Calculated properties

We ran RPBE on the (101) surface of HfMnSi (space group Pnma) and found that its adsorption energy of whole H2O in RPBE is -0.72 eV. We ran r2SCAN on TiV8W3(11-22) (space group P3m1) and found that its surface energy is 3.01 J/m². When ordered Mg0.0625Zn0.9375VO3 (space group P1) is calculated with r²SCAN+U, the volume is 10.8 Å³ per atom. We ran PBE0 on Zr2SnO6 (space group C2/m) and found that its net moment is 0.00 μB per atom. When CsSnTeSe2 (space group P-1) is calculated with r²SCAN+rVV10, the density is 4.99 g/cm³, the energy above competing phases is 12 meV/atom and the cohesive energy is 3.19 eV/atom. When GdNiZn(210) (space group Pnma) is calculated with r2SCAN (remark: on (210), next to Gd and Ni), the energy of H2S's fragments side by side in r2SCAN is -2.40 eV. We ran r2SCAN on Sc2MoO6 (space group P4_2/mnm) and found that its shear modulus is 89 GPa and its Young's modulus is 233 GPa. When the (100) surface of Sc3MgPt2 (space group Pmc21) is calculated with r2SCAN, the surface energy is 1.35 J/m².